{"compound": "Hf₂Ti₂Se₇Te", "space_group": "Pm", "system": "isolated sheet, 1L", "method": "HSE06+D3(BJ)", "remark": "doubtful: it includes the strain energy of another functional's geometry", "E_form [eV per atom]": -1.15}
{"compound": "Cr2ZrS4", "system": "(001) film, about 11 Å thick (on the ordered crystal's own axes)", "method": "HSE", "calculated E_gap [eV]": 0.00}
{"compound": "AuCu₅Sn₅Bi intermetallic", "space_group": "P1", "method": "r²SCAN", "cell parameter a [angstrom]": 4.213, "unit-cell parameter b [angstrom]": 5.136, "c lattice constant [angstrom]": 11.20}
{"compound": "bismuth aluminum fluoride BiAlF₆", "space_group": "R3̄", "system": "tin at the bismuth position (Sn(Bi)), 1 out of 4", "method": "r²SCAN", "total spin moment per cell [Bohr magnetons]": 1, "highest spin moment of any atom [Bohr magnetons]": 0.307}
{"compound": "Ni₂Cu₄Al₉ intermetallic", "space_group": "P3̄m1", "system": "cobalt at the nickel position (Co(Ni)), 1 out of 6", "method": "r²SCAN", "DOS within ~0.4 eV of E_F [states/eV per atom]": 0.206}
{"compound": "Rh3CuAl2", "space_group": "P4/mmm", "system": "neutral Cu-on-Rh antisite (8-fold site), 24-atom cell", "method": "HLE17", "DOS within ~0.4 eV of E_F [states/eV per atom]": 0.339}
{"compound": "cobalt platinum nickel silicide CoPtNiSi₆", "space_group": "P3m1", "system": "neutral platinum-site vacancy (V(Pt)), 36-atom supercell", "method": "LAK", "DOS within ~0.4 eV of E_F [states/eV per atom]": 0.206}
{"compound": "Ir₂Rh intermetallic", "space_group": "I4/mmm", "method": "WC", "DOS within ~0.2 eV of E_F [states/eV per atom]": 1.006, "mean Fermi velocity ⟨v_F⟩ [10⁵ m/s]": 6.113}
{"compound": "lead mercury sulfide PbHgS₂", "space_group": "P3m1", "method": "HSE", "volume per atom [Å³ per atom]": 26.9}
{"compound": "hafnium zirconium niobium nitride Hf₂Zr₂NbN₅", "space_group": "Imm2", "system": "(010) surface, 9.0-Å-thick slab", "method": "GGA-PBEsol", "DOS within ~0.2 eV of E_F [states/eV per atom]": 0.340}
{"compound": "Ga₃AlAs₂Sb₂ (010)", "space_group": "Cm", "system": "4.2-Å-thick slab", "method": "HSE", "valence band maximum below the vacuum level [eV]": 5.55}
{"compound": "WCo₂Al intermetallic", "space_group": "P4/mmm", "system": "(110) surface, 7.6-Å-thick slab", "method": "GGA-PBEsol", "calculated E_gap [eV]": 0.00}